BeZnSiGeAs4 (I-4); DFT-r2SCAN; elastic constant C33: 129.0 GPa; elastic constant C44: 66.35 GPa; frequency of the highest optical mode at Γ in the computed cell: 508.2 cm-1; Poisson's ratio from the Hill-averaged bulk and shear moduli: 0.223; longitudinal acoustic velocity (polycrystalline average): 5.576 km s⁻¹; isotropic aggregate V_S: 3.329 km s⁻¹